DFT results

V_O near the a-Al2O3/bixbyite-In2O3(001) interface, in the amorphous Al2O3, 1.9 Å away from interface 1 by r²SCAN (remark: one site in one model; shallow levels aren't counted; includes a wider rearrangement of the stack; a lower structure may be missing) -> most stable charge state from the valence-band maximum to the conduction-band minimum of bixbyite In2O3 2 e